Simulation summary

compound	system	theory	remark	result
polar orthorhombic HfO2 containing Si on 3.12% of cation sites and uncompensated V_O on 3.12% of O sites	mechanically free, single Hf31SiO62 SQS, monodomain, long axis as 1, polarization as 3, sign of P taken from the fluorite reference	HSE06 hybrid DFT	not checked against measurements	elastic constant C44 93 GPa; elastic constant C55 83 GPa; elastic constant C66 117 GPa
interstitial N2 in amorphous Ga-Zn-O (Ga:Zn = 5:1)	cavity-adjacent site, molecular η¹-N2 when q = 0, terminal N not metal-coordinated, bound N at r(Ga–N) = 2.27 Å, E_C − E_F = 0, relative to N2(g)	DD-PBE0	a learned potential made the glass; not checked against measurements; without dispersion; one site in one model	formation energy (charge 0) 1.17 eV